Computed values

kinetic Monte Carlo on PET-MAD (a learned potential) gives O/Ru(0001) after exposure to 3 L of O2 at 350 K an oxygen coverage of 0.52 ML.
kinetic Monte Carlo on the mean of r2SCAN and BEEF-vdW gives O/W(110) after exposure to 2 L of O2 at 450 K an oxygen coverage of 0.18 ML.